First-principles data

crystal & system & functional & remark & result \\
\hline
antipolar orthorhombic Pbca ZrO2 with an antimony cation fraction of 12.5% and a compensating oxygen-vacancy concentration of 3.12% of O sites & cell and ions relaxed to zero stress, single Zr28Sb4O62 SQS cell & r2SCAN+rVV10 & - & effective coordination number of Sb 4.7; mean bond length around Sb 2.154 Å; effective coordination number of Zr 6.6; mean bond length around Zr 2.145 Å; effective coordination number of O 3.3; mean bond length around O 2.146 Å \\
monoclinic (P21/c) Hf0.5Zr0.5O2 with Sb on 12.5% of the cation sites and compensating vacancies on 3.12% of the O sites & stress-free, one quasi-random Hf14Zr14Sb4O62 cell & r2SCAN+rVV10 & - & effective coordination number of Sb 4.2; mean bond length around Sb 2.098 Å; effective coordination number of Hf 6.4; mean bond length around Hf 2.116 Å; effective coordination number of Zr 6.5; mean bond length around Zr 2.136 Å \\
antipolar orthorhombic (Pbca) HfO2 with Sb on 18.8% of the cation sites and compensating vacancies on 4.69% of the O sites & stress-free, one quasi-random Hf26Sb6O61 cell & r2SCAN+rVV10 & a more distorted form of the stress-free antipolar phase is lower & effective coordination number of Sb 4.6; mean bond length around Sb 2.148 Å; effective coordination number of Hf 6.6; mean bond length around Hf 2.131 Å; effective coordination number of O 3.3; mean bond length around O 2.131 Å \\